DFT results

Task: estimate the RPBE result for F diffusion in bulk hcp Ru (remark: the same calculation in r2SCAN missed its lab check).
Answer: sum of migration energy and any defect formation energy 1.95 eV